Ag2BaGeS4(001) on top of BeTe(110), coincidence cell 3 was studied in r2SCAN+rVV10, where its work of separation equals 0.287 J/m², its shortest distance across equals 2.14 Å and its interface dipole equals -0.178 eV.
Se(10-10) on top of BaI2(101) was studied in r2SCAN+rVV10, where its work of separation equals 0.250 J/m², its shortest distance across equals 3.38 Å and its interface dipole equals -0.282 eV.
ZnGeN2(010) on top of CaTiO3(010) was studied in r2SCAN+rVV10, where its work of separation equals 2.34 J/m², its shortest distance across equals 1.88 Å and its interface dipole equals 0.363 eV.
Within r2SCAN+rVV10, Ni3N(0001) on top of BaMoO3(110) is found to have a work of separation of 2.31 J/m², a shortest distance across of 1.76 Å and a contact potential of 2.13 eV.